First-principles data

Task: estimate the TM result for CoTeI (C2/m).
Answer: harmonic mean of the directional hole effective masses 1.186 mₑ

Q: What does r2SCAN+D3(BJ)-ATM give for the Zr3Te(110) surface (P4/mmm) (film thickness 7.8 Å)?
A: The electronic density of states near the Fermi level (within about 0.2 eV) is 1.108 states/eV per atom.

Task: estimate the r2SCAN meta-GGA result for neutral antisite tellurium on the yttrium sublattice (Te_Y) (next to 3 Ge and 3 Te) in Y8GaGe3Te4 (R-3m) (32-atom simulation cell).
Answer: electronic density of states near the Fermi level (within about 0.4 eV) 0.366 states/eV per atom

Task: estimate the MACE-MPA-0 (machine-learned potential) result for Ni6CoPt (P-6m2).
Answer: arithmetic mean of the Voigt and Reuss shear moduli 86.02 GPa, Hill-averaged Young's modulus 227.2 GPa, highest Γ-point phonon frequency of the simulation cell 266.3 cm^-1, ΔE_mix vs. P63/mmc Ni3Pt and P63/mmc Ni3Co 13.51 meV/atom, Voigt-Reuss-Hill Poisson ratio ν_VRH 0.321 and v_L (polycrystal) 5.487 km/s

Q: What does AM05 give for zirconium-site tungsten (W_Zr) (site 3 of 3) in HfZr5P6 (C2/m) (1/15 substitution) (remark: doubtful: it includes the strain energy of another functional's geometry)?
A: The substitution energy is 3.6 eV.

Task: estimate the r2SCAN meta-GGA result for phosphorus-site germanium (Ge_P) (site 2 of 4) in ordered In0.125Al0.875P0.5As0.5 (Pm) (1/16 substitution).
Answer: calculated largest E_g near the Fermi energy 1.796 eV and calculated energy separation between the highest filled and lowest empty states 0.000 eV

Task: estimate the PET-OMat-S (machine-learned potential) result for Si substituting for Pd (site 1 of 2) in D022 TaPd3 (I4/mmm) (1 in 27).
Answer: substitution energy 0.3 eV

Q: What does DFT (PBEsol) give for a neutral vacant palladium site (Va_Pd) in PdGeTe (P2_13) (24-atom simulation cell)?
A: The electronic density of states near the Fermi level (within about 0.4 eV) is 0.355 states/eV per atom.